Cl-atom loss on electron ionization of gaseous HfCl2 (products: HfCl⁺ + Cl + 2 e⁻)
functional: ωB97M-V//ωB97X-D3(BJ)
remark: not checked against measurements; spin-contaminated
thermochemical reaction threshold ΔE(0 K): 12.24 eV

DEA reaction of an isolated Sn(NH2) molecule yielding Sn⁻ and neutral NH2
functional: r2SCAN-D4//ωB97X-D3(BJ)
remark: not checked against measurements
thermochemical reaction threshold ΔE(0 K): 1.61 eV

the gas-phase dissociative electron attachment e⁻ + SiCl(OMe)3 → Si(OMe)3 + Cl⁻
functional: PBE0-D3(BJ)//ωB97X-D3(BJ)
remark: not checked against measurements
thermochemical reaction threshold ΔE(0 K): 1.53 eV

gas-phase dissociative ionization e⁻ + MoO2Cl2(NHMe2) → MoO2Cl2 + HNMe2⁺ + 2 e⁻
functional: B2GP-PLYP-D3(BJ)//ωB97X-D3(BJ)
remark: not checked against measurements
thermochemical reaction threshold ΔE(0 K): 9.19 eV

gas-phase electron-impact dissociative ionization FeO(OH) + e⁻ → OH⁺ + FeO + 2e⁻
functional: PBE0-D3(BJ)//ωB97X-D3(BJ)
remark: not checked against measurements; a ground state's spin is unsure
thermochemical reaction threshold ΔE(0 K): 16.71 eV

O⁻ formation from gaseous RuOCl by electron-induced ion-pair dissociation, leaving RuCl⁺
functional: r2SCAN-D4//ωB97X-D3(BJ)
remark: not checked against measurements; a ground state's spin is unsure
thermochemical reaction threshold ΔE(0 K): 11.76 eV

dissociative ionization of gaseous Si(SH)3 to Si(SH)2⁺ + SH + 2e⁻ by electron impact
functional: PBE0-D3(BJ)//ωB97X-D3(BJ)
remark: not checked against measurements
thermochemical reaction threshold ΔE(0 K): 10.65 eV

RuO2F2⁻ + O dissociation channel of electron attachment to an isolated RuO3F2 molecule
functional: CCSD(T)//ωB97X-D3(BJ)
remark: not checked against measurements; a large triples correction
thermochemical reaction threshold ΔE(0 K): -1.38 eV

gas-phase dissociative ionization e⁻ + GaMe2(SiH3) → GaMe2 + SiH3⁺ + 2 e⁻
functional: ωB97M-V//ωB97X-D3(BJ)
remark: not checked against measurements
thermochemical reaction threshold ΔE(0 K): 10.94 eV

the gas-phase dissociative ionization e⁻ + Te(NMe2) → Te⁺ + NMe2 + 2 e⁻
functional: PBE0-D3(BJ)//ωB97X-D3(BJ)
remark: not checked against measurements
thermochemical reaction threshold ΔE(0 K): 10.87 eV

ZrCl2⁻ + H dissociation channel of electron attachment to an isolated ZrHCl2 molecule
functional: CCSD(T)//ωB97X-D3(BJ)
remark: not checked against measurements
thermochemical reaction threshold ΔE(0 K): 1.53 eV

H-atom loss on electron ionization of gaseous GeH3(SH) (products: GeH2(SH)⁺ + H + 2 e⁻)
functional: B2GP-PLYP-D3(BJ)//ωB97X-D3(BJ)
remark: not checked against measurements
thermochemical reaction threshold ΔE(0 K): 10.67 eV